{"formula": "amorphous Al2O3 surface with an OH density of 7.2 nm⁻²", "case": "reaction Mo(MeCp)(CO)2(NO) → Mo(MeCp)(CO)(NO)* + CO (Mo(MeCp)(CO)2(NO) = dicarbonyl(methylcyclopentadienyl)(nitrosyl)molybdenum) at a full inhibitor layer of acetylacetone (enol) (bound by Hacac + OH* → C5H7O2* + H2O; 3.6 per nm²), 10 Pa gas pressure, 1.11 nm² cell", "xc": "transition-state theory on rev-vdW-DF2//r2SCAN+rVV10", "remark": "not checked against measurements; a surface atom is drawn up, over an unknown barrier; an unconfirmed saddle; one patch of a glass that a learned potential made; the slab has a lower form; with estimated vibrations", "base-10 logarithm of the unimolecular rate constant from the adsorbed state in s⁻¹ at 250 °C": -12.9}
{"formula": "wurtzite CoO(0001) with 5.7 bridging OH per nm² (a model of cobalt's native oxide)", "case": "reaction [C6H6N]* + Ru(EtCp)2 → EtCp* + [C6H6N]Ru(EtCp) (Ru(EtCp)2 = bis(ethylcyclopentadienyl)ruthenium) at a full inhibitor layer of aniline (bound by aniline + OH* → C6H6N* + H2O; 3.6 per nm²), less one molecule per cell,, 1.40 nm² cell, gas at 10 Pa", "xc": "transition-state theory on HSE06-D3(BJ)//r2SCAN+rVV10", "remark": "not checked against measurements; from a constrained structure, not a true saddle; with estimated vibrations", "base-10 logarithm of the unimolecular rate constant from the adsorbed state in s⁻¹ at 250 °C": -19.3}
{"formula": "β-Si3N4(0001) with 6.0 OH/nm² and 6.0 NH/nm²", "case": "reaction O-H* + HfCpCl3 → O-HfCl3* + CpH (HfCpCl3 = trichloro(cyclopentadienyl)hafnium), 10 Pa gas pressure, 1.50 nm² cell", "xc": "transition-state theory on HSE06-D3(BJ)//r2SCAN+rVV10", "remark": "r2SCAN+rVV10 missed its lab check on sticking probabilities; includes a surface proton's move; the slab has a lower form; with estimated vibrations", "base-10 logarithm of the unimolecular rate constant from the adsorbed state in s⁻¹ at 250 °C": -3.5}
{"formula": "bare Ru(0001)", "case": "reaction [I]* + Hf(NMe2)4 → NMe2* + [I]Hf(NMe2)3 (Hf(NMe2)4 = tetrakis(dimethylamido)hafnium) at a full inhibitor layer of iodoethane (bound by EtI → C2H4* + I* + ½ H2; 2.5 per nm²), 1.57 nm² cell, gas at 10 Pa", "xc": "transition-state theory on optB88-vdW//r2SCAN+rVV10", "remark": "not checked against measurements; from a constrained structure, not a true saddle; the products lie above the transition state; with estimated vibrations", "base-10 logarithm of the unimolecular rate constant from the adsorbed state in s⁻¹ at 250 °C": -7.6}